1. RuNbO4 (No. 65): DFT-PBE DOS within ~0.4 eV of EF 0.649 states/eV per atom
2. Ni2CuIn3 (No. 65): DFT-PBE calculated band-gap energy 0.00 eV
3. Ga3PAs2(11-20) slab (No. 156), 7.9 Å film: DFT-PBEsol surface energy 0.72 J m-2
4. ordered Na0.5Li0.5S(0 1 0) slab (No. 12), 9.2 Å film: HSE06@PBE calculated smallest direct gap 2.692 eV
5. NbTaTi2O8 (No. 12): DFT-PBEsol (remark: doubtful) DOS within ~0.4 eV of EF 0.474 states/eV per atom, spin polarization near the Fermi level 24.68 %
6. In2Ga2Te2SeS (Cm): r2SCAN+D3(BJ) volume 29.2 Å3/atom
7. MoVS4 (P-6m2), Fe substituting for Mo, 1 in 4: PBE+D3(BJ) energy of substitution 2.69 eV
8. ScNbIr6B (No. 216), Sn_Nb, 1 in 4: DFT (LDA) DOS within ~0.4 eV of EF 0.389 states/eV per atom